Simulation summary

Y2Cu2GeSn (P3m1, #156), (11-20) facet, 6.5 Å thick; PBEsol; electron work function: 4.04 eV
Sr2RuNiSi2 (P-4m2, #115); HSE06; calculated VBM–CBM gap: 0.00 eV
TaSn2S4Se2 (C2/m, #12), nanosheet, 1-layer; r2SCAN+D3(BJ)-ATM; mean density of states in a window of roughly ±0.2 eV centred on E_F: 0.186 states/eV per atom
Ta3V3O13 (Cm, #8), nitrogen atom occupying an oxygen lattice site (site 12 of 13), 1 of 26 replaced; HSE06 (remark: doubtful: the cells may differ in a second way, such as a distortion that only some of them made, so their differences needn't come from the stated change); calculated largest gap near E_F: 2.127 eV; calculated energy separation between the highest filled and lowest empty states: 2.127 eV
Ca2Pt3AuGe4 (C222, #21), arsenic atom occupying a germanium lattice site (site 1 of 3), 1 of 12 replaced; PET-MAD-S 1.6 (machine-learned potential); substitution energy: -0.08 eV
YPt2Ge (P63/mmc, #194); PET-OMat-S (machine-learned potential); G_VRH: 44.74 GPa; VRH Young's modulus: 121.0 GPa; single-crystal elastic constant C11: 204.0 GPa; single-crystal elastic constant C12: 145.8 GPa; single-crystal elastic constant C13: 82.16 GPa; single-crystal elastic constant C33: 205.7 GPa
IrGe (Pnma, #62), (110) facet, 6.0 Å thick; HSE06; electron work function: 4.72 eV
double perovskite MgLa2GeO6, iron atom occupying a magnesium lattice site, 1 of 4 replaced; mBEEF; net spin magnetization integrated over the cell: 4 μB; largest atomic spin magnetic moment: 3.616 μB
Pd2PtGe2 (Cmc21), (010) surface, 20.4 Å film; PBEsol; mean density of states in a window of roughly ±0.2 eV centred on E_F: 0.312 states/eV per atom
Sc2Se (Pnma, #62), (100) facet, 3.6 Å thick; vdW-DF3-opt1; mean density of states in a window of roughly ±0.2 eV centred on E_F: 1.744 states/eV per atom
LuNiIn2 (Cmcm, #63); r2SCAN; calculated VBM–CBM gap: 0.00 eV
CuHg2InS4 (Pmn21, #31), zinc atom occupying a copper lattice site, 1 of 4 replaced; r2SCAN; substitution energy: -0.26 eV
Sc4PtNi2Au (R-3m, #166), (10-10) facet, 5.3 Å thick; r2SCAN; electron work function: 3.38 eV
Au9CuAg2 (Cmmm, #65); EAM (force field); polycrystalline transverse sound velocity: 1.371 km s⁻¹; elastic Debye temperature θ_D: 181.4 K
NbNiCuAl (F-43m), (110) surface, 8.5 Å film; r2SCAN+rVV10; specific surface energy: 2.23 J/m2
MgLaNiAl (Cmc21, #36), (110) facet, 4.0 Å thick; r2SCAN+rVV10; specific surface energy: 1.24 J/m2
NaAg3HfS4 (P-43m, #215), calcium atom occupying a sodium lattice site, 1 of 4 replaced; HSE06; calculated largest gap near E_F: 2.268 eV; calculated energy separation between the highest filled and lowest empty states: 0.000 eV
IrRh2In4 (R-3m); PBEsol; bulk modulus: 147 GPa
Ti2Rh3 (I4/mmm, #139), (001) facet, 14.9 Å thick; LDA; electron work function: 4.68 eV
CrRu5 (Cm, #8), (010) facet, 6.7 Å thick; PBEsol (remark: doubtful); electron work function: 4.48 eV
NaBaAgSnSe4 (I-4); PET-MAD-S 1.6 (machine-learned potential); bulk modulus: 32 GPa
TaIr7 (Fm-3m, #225); AM05; mean density of states in a window of roughly ±0.4 eV centred on E_F: 0.757 states/eV per atom
Hf2Zr5C7 (R-3m); HSEsol; mean density of states in a window of roughly ±0.4 eV centred on E_F: 0.111 states/eV per atom
Cu4ZrS4 (I-42m, #121); MS0 (remark: doubtful); directionally averaged hole effective mass (harmonic mean): 1.891 m0